LiCo2Si (Fm-3m)
functional: LDA (VWN)
density of states within about 0.4 eV of the Fermi level: 0.765 states/eV per atom